{"compound": "reaction BCl3(g) + SiH2Cl2(g) → BCl2SiHCl2(g) + HCl(g)", "method": "ωB97X-D3(BJ)", "d(B-Cl) for the reacting bond of reactant 1 [Å]": 1.74, "Mayer's bond order for the reacting boron-chlorine bond in the first-listed reactant": 1.33, "net charge on the B atom in reactant 1 by Hirshfeld partitioning [e]": 0.16, "bond distance d(H–Si) (reactant 2, reacting bond) [Å]": 1.47, "MBO(H–Si) for the reacting bond in the second reactant": 0.94}
{"compound": "surface decomposition of AlI2* to AlI* + I* on the Al termination of Al3Ta(110)", "method": "harmonic transition-state theory on optB88-vdW//rev-vdW-DF2", "remark": "the same calculation in rev-vdW-DF2 missed its lab check on barriers", "log10 of the forward rate coefficient in s⁻¹ at 200 °C": 8.9, "log10 of the forward rate coefficient in s⁻¹ at 300 °C": 9.5, "log10 of the forward rate coefficient in s⁻¹ at 400 °C": 9.9}
{"compound": "splitting of the silicon model compound SiH2(OH)-Si(SiH3)3 at the Si-Si bond by the F⁻ anion in water", "system": "3 added explicit waters, c(etchant) = 1 mol/L, along the associative path", "method": "PBE0-D3(BJ)/SMD//B3LYP-D4", "remark": "this method missed its lab check", "free energy of the pre-reaction complex with respect to the isolated reactants at 25 °C [kJ/mol]": 14.7, "Gibbs free energy of the first transition state (Si-F bond formation) relative to the separated reactants at 25 °C [kJ/mol]": 39.5, "ΔG of the first intermediate (adduct) vs. separated reactants at 25 °C [kJ/mol]": 35.1, "Gibbs free energy of TS2 (Si–Si bond cleavage) relative to the separated reactants at 25 °C [kJ/mol]": 49.4, "free energy of intermediate 2, with the bond cleaved and a new group on the centre, relative to the isolated reactants at 25 °C [kJ/mol]": 12.9, "free energy of the third activated complex (H transfer) relative to the sum of the individual reactant free energies at 25 °C [kJ/mol]": 22.4}
{"compound": "splitting of the silicon model compound Si(SiH3)2(OH)-SiH3 at the Si-Si bond by the F⁻ anion in water", "system": "2 added explicit waters, c(etchant) = 1 mol/L, along the associative path", "method": "PBE0-D3(BJ)/SMD//B3LYP-D4", "remark": "this method missed its lab check", "free energy of the pre-reaction complex with respect to the isolated reactants at 25 °C [kJ/mol]": -2.6, "Gibbs free energy of the first transition state (Si-F bond formation) relative to the separated reactants at 25 °C [kJ/mol]": 41.1, "ΔG of the first intermediate (adduct) vs. separated reactants at 25 °C [kJ/mol]": 29.0, "Gibbs free energy of TS2 (Si–Si bond cleavage) relative to the separated reactants at 25 °C [kJ/mol]": 52.9, "free energy of intermediate 2, with the bond cleaved and a new group on the centre, relative to the isolated reactants at 25 °C [kJ/mol]": 46.8, "Gibbs free energy of the product complex relative to the separated reactants at 25 °C [kJ/mol]": -46.6}
{"compound": "SiH2Br2 on the (101) face of low-cristobalite SiO2 bearing 4.9 single silanol groups per nm²", "system": "molecular adsorption, coverage 0.61 nm⁻²", "method": "HSE06-D3//r²SCAN+rVV10", "remark": "the same calculation in r2SCAN+rVV10 missed its lab check", "adsorption energy E_ads (negative = exothermic) [eV]": -0.57}
{"compound": "4H-SiC", "space_group": "P6_3mc", "system": "W replacing Si, Si_k site, net magnetic moment 0 μB when the charge is +2 and 1 μB when it is +1", "method": "DD-r²SCAN", "(+/2+) thermodynamic transition level above the valence band edge [eV]": 1.13, "(+/2+) thermodynamic transition level below the conduction band edge [eV]": 2.37}
{"compound": "amorphous 1:3:6 indium-gallium-zinc oxide", "system": "O atom (neighbours Ga at 1.92 Å (which has 5 O), Zn at 1.96 Å (4 O), Zn at 1.97 Å (5 O), Zn at 2.09 Å (5 O)), defect-free, melt-quenched sample 2, broadened by 1 eV, energy scale aligned to the experimental peak of ZnO", "method": "LAK with a full core hole on r²SCAN geometries", "remark": "not checked against measurements; a learned potential made the glass", "O K-edge XANES peak height (absolute cross section, peak 1 of 3) [Mb]": 0.99, "oxygen K-edge photoabsorption cross section at peak 2 of 3 [Mb]": 0.52, "σ_abs at the 3rd of 3 O K-edge peaks [Mb]": 0.38}
{"compound": "monoclinic HfO2", "system": "B replacing Hf, Δμi = 0 for all elements, relative to the elemental phases", "method": "rev-vdW-DF2 with HSE06 band edges", "remark": "not checked against measurements", "defect formation enthalpy with the Fermi energy at midgap [eV]": 5.29, "stable charge state q at midgap EF [e]": -1}
{"compound": "CaAl2", "space_group": "Fd-3m", "system": "paired Al and Ca vacancies", "method": "r²SCAN", "remark": "this method missed its lab check on diffusion in compounds", "effective energy of formation of the defect at 300 °C, stoichiometric crystal [eV]": 2.57}
{"compound": "reaction SiHCH3* → CH3* + SiH* on Si/Ti-terminated C54-TiSi2(131) (axes a < b < c)", "method": "RPBE//rev-vdW-DF2", "ETS − EIS, with the adsorbed reactant as initial state [eV]": 0.93}
{"compound": "surface reaction NH3* + O* ⟶ NH2* + OH* on the Cu(111) slab", "method": "optB88-vdW//rev-vdW-DF2", "remark": "not checked against measurements", "ΔE_rxn (species adsorbed separately) [eV]": -0.01}
{"compound": "RuO2(110), bare before modification, with each of 0.9 O per nm² replaced by 2 Cl", "system": "surface area of 1.18 nm² per cell", "method": "r²SCAN+rVV10", "back bonds broken per computational cell": 0.0}
{"compound": "zinc blende ZnO doped with 33.3% Be on the cation sites", "system": "fully relaxed, single Zn32Be16O48 SQS", "method": "r²SCAN", "remark": "not checked against measurements", "energy relative to the wurtzite phase [meV per formula unit]": 3.4}
{"compound": "ordered Sc0.125Al0.875N", "space_group": "Cm", "system": "La replacing Sc, ordered alloy", "method": "r²SCAN with HSE06 band edges", "most positive stable charge [e]": 1, "minimum stable charge q_min [e]": 0.00}
{"compound": "clean α-Al2O3(0001) surface", "system": "surface O atom (bonded to 2 Al, and to Si of the adsorbate; 0.2 Å above the adsorbate-free surface's top heavy atom) beside reacted SiH4 (split into SiH3 (on Al and O) and H (on Al)), coverage 0.73 × 10¹⁴ cm⁻²", "method": "r²SCAN ΔSCF on r²SCAN+rVV10 geometries", "remark": "its lab check passed, but had no case like this; other products may be lower", "EB(O 1s) (adsorbate-free surface E_vac = 0, calibrated to one experimental line) [eV]": 537.24, "oxygen 1s core-electron binding energy shift (ΔCEBE) from the same level in the substrate [eV]": 1.90, "O 1s XPS shift due to initial-state effects, measured from the substrate's own peak [eV]": 1.71, "final-state term of ΔEB(O 1s) relative to the substrate peak [eV]": 0.19}
{"compound": "gas-phase dissociative ionization e⁻ + CuCl(CNMe) → CuCl⁺ + CNMe + 2 e⁻", "system": "CNMe: methyl isocyanide", "method": "PBE0-D3(BJ)//ωB97X-D3(BJ)", "remark": "not checked against measurements", "0 K thermochemical threshold energy [eV]": 12.26}
{"compound": "Ta", "space_group": "Im-3m", "system": "compression ∥ [100], all other σij = 0", "method": "r²SCAN", "relative volume change at 6.2% compressive strain [%]": -0.8, "relative volume change at 6.5% compressive strain [%]": -0.7, "relative volume change at 7% compressive strain [%]": -0.6, "relative volume change at 8% compressive strain [%]": -0.6, "relative volume change at 10% compressive strain [%]": -0.6}
{"compound": "fcc Al(111) capped with a thin melt-quenched TaN layer", "system": "film areal density 43×10¹⁴ cm⁻², averaged over 2 structural models, A = 111 Å²", "method": "PBEsol + Boltzmann transport", "remark": "the same calculation in r2SCAN missed its lab check; a learned potential made the layer", "fraction of drift momentum lost in surface scattering, 1 - p (0 if specular)": 0.959, "(ρ − ρ_bulk)·d per surface of a thick film [μΩ cm nm]": 8.56}
{"compound": "interstitial Ru in a-SiN:H with 20 at.% H", "system": "averaged over cells with only the lowest-energy site of each counted", "method": "DD-PBE0 on r²SCAN geometries", "remark": "not checked against measurements; the glass is a bond-switching model; charge or spin leaves the guest in some cells; the guest binds to a flaw of the glass in some cells; this method may prefer other sites", "(2+/3+) thermodynamic transition level above the valence band edge [eV]": 0.55}
{"compound": "wurtzite GaN with La on 8.33% of the cation sites", "system": "(0001) film at +1% biaxial strain, one quasi-random Ga44La4N48 cell, lowest unconstrained path found for polarization reversal in 48 formula units", "method": "r²SCAN+rVV10", "remark": "not checked against measurements", "polarization switching barrier [meV per formula unit]": 86.3}
{"compound": "reaction Rh(acac)3* → Rh(CH3C(O)CHC(CH2)O)(acac)2* + H* on Rh(111) precovered with 1.3 acac per nm²", "system": "1.57 nm² cell, acac: acetylacetonate", "method": "RPBE//rev-vdW-DF2", "remark": "any barrier to entering the layer is left out", "saddle-point energy with respect to the gaseous reactant [eV]": 3.23}
{"compound": "reaction tmeda* → CH3N(CH2)CH2CH2N(CH3)CH3* + H* on Ni/Si-terminated NiSi(111)", "system": "tmeda: tetramethylethylenediamine", "method": "harmonic transition-state theory on r²SCAN+rVV10//rev-vdW-DF2", "remark": "the same calculation in rev-vdW-DF2 missed its lab check on barriers", "log10 of the forward rate coefficient in s⁻¹ at 200 °C": -0.9, "log10 of the forward rate coefficient in s⁻¹ at 300 °C": 1.7, "log10 of the forward rate coefficient in s⁻¹ at 400 °C": 3.6, "log10 of the reverse rate constant in s⁻¹ at 300 °C, per site at unit coverages": -3.0, "log10 of the reactive sticking probability at 300 °C": -1.3}
{"compound": "surface reaction RuO(C2H5)F3* + H* ⟶ RuOF3* + C2H6* on the Ru(0001) slab", "method": "harmonic transition-state theory on optB88-vdW//rev-vdW-DF2", "remark": "the same calculation in rev-vdW-DF2 missed its lab check on barriers; only an estimate, as no saddle converged", "common logarithm of the rate constant of the forward reaction in s⁻¹ per site, at 200 °C and unit coverages": 0.2, "common logarithm of the rate constant of the forward reaction in s⁻¹ per site, at 300 °C and unit coverages": 2.5, "common logarithm of the rate constant of the forward reaction in s⁻¹ per site, at 400 °C and unit coverages": 4.1, "log10 of the reverse rate constant in s⁻¹ at 300 °C, per site at unit coverages": 1.3}
{"compound": "fluorinated bixbyite In2O3(111) with 3.4 F/nm²", "system": "top In atom (originally bonded to 3 O and 3 F) carrying 1 I (the surface has 1 F fewer), surface area of 1.78 nm² per cell", "method": "r²SCAN+rVV10", "q_Bader(In) [e]": 1.90, "outward relaxation of the In atom [Å]": 0.03, "shortest In–surface bond length [Å]": 2.09, "CN of In to the surface (remaining bonds, excluding ligands)": 5}